[r2SCAN meta-GGA] Hg2GeSiP4 [I-4]: polaron effective mass mp* (holes) = 0.25 m₀
[r2SCAN + spin-orbit coupling] ScFe2Al4 [I4/mmm]: Sc orbital magnetic moment (spin quantization axis along [110]) = -0.007 Bohr magnetons, Fe orbital magnetic moment (spin quantization axis along [110]) = 0.053 Bohr magnetons, Sc orbital magnetic moment (spin quantization axis along [1 −1 0]) = -0.005 Bohr magnetons, Fe orbital magnetic moment (spin quantization axis along [1 −1 0]) = 0.049 Bohr magnetons
[r2SCAN with HSE06 band edges] AlF3 [P4/nmm], Ge on Al's site, site 2c at 0.25 0.25 0.09, in the growth that favours it most: defect formation energy with EF halfway between the VBM and CBM = 0.39 eV
[r2SCAN meta-GGA] tetragonal Ru2Cs3OCl10 [I4/mmm]: antiferromagnetic ordering temperature = 38 K
[r2SCAN meta-GGA] ZrAu [P4/nmm]: Au quadrupolar coupling constant CQ (absolute value) = 228 MHz, highest nuclear quadrupole resonance frequency of gold = 114 MHz
[r2SCAN meta-GGA] orthorhombic Zn2FeZr3 [Cmmm]: mean spins by Hirshfeld partitioning (Fe) = 1.72 μB
[HSE06 + spin-orbit coupling] trigonal Bi2SrO6 [P-31m], p-type transport (remark: The holes are so heavy that they may hop rather than move in bands, which the calculation assumes): S (900 K, doping 1e+18 cm⁻³) = 930 μV/K, S (900 K, doping 1e+19 cm⁻³) = 732 μV/K, S (900 K, doping 1e+20 cm⁻³) = 533 μV/K, S (900 K, doping 1e+21 cm⁻³) = 336 μV/K
[r2SCAN meta-GGA] V7Co [I4/mmm]: incompressibility K = 189 GPa
[r2SCAN meta-GGA] Na4OsH6 [R-3c], at 300 K: κ-weighted median phonon relaxation time = 8.2 ps
[r2SCAN meta-GGA] rhombohedral Zr7Ca2O16 [R-3], V_Zr^0, 18f position, fractional coordinates 0.0, 0.37, 0.89, zirconium-rich environment: formation energy = 14.38 eV
[r2SCAN meta-GGA] orthorhombic Au2Pd5Ni [Pbam], 197Au Mössbauer parameters: Au quadrupole splitting = -0.44 mm/s, Au-site Vzz = -4.14 ×10²¹ V/m², asymmetry parameter of the electric field gradient at Au = 0.09
[r2SCAN meta-GGA] monoclinic AuP2O6 [C2/c]: Au-site Vzz = 14.7 ×10²¹ V/m², asymmetry parameter of the electric field gradient at Au = 0.10, Au quadrupolar coupling constant CQ (absolute value) = 195 MHz, highest nuclear quadrupole resonance frequency of gold = 97.7 MHz
[HSE06 + spin-orbit coupling] tetragonal Cu2AgSbSe4 [I-42m]: undoped Seebeck coefficient at 300 K in the density-of-states scattering model = -440 μV/K, undoped Seebeck coefficient at 600 K in the density-of-states scattering model = -211 μV/K, undoped Seebeck coefficient at 900 K in the density-of-states scattering model = -146 μV/K
[r2SCAN meta-GGA] hexagonal Nb5Si3B [P63/mcm], V_Si^0, Si-rich conditions (remark: ends as B on Si's site beside a vacancy of B): change in total magnetic moment = 0.0 Bohr magnetons
[r2SCAN+U] monoclinic CoCuLa2O6 [P21/c]: La-site Vzz = -9.21 ×10²¹ V/m², asymmetry parameter of the electric field gradient at La = 0.13, La quadrupolar coupling constant CQ (absolute value) = 45.9 MHz, highest nuclear quadrupole resonance frequency of lanthanum = 9.82 MHz, Cu-site Vzz = -1.29 ×10²¹ V/m², asymmetry parameter of the electric field gradient at Cu = 0.26
[r2SCAN+rVV10] orthorhombic GaLa3N [Cmcm]: net spin moment = 0.00 μB/atom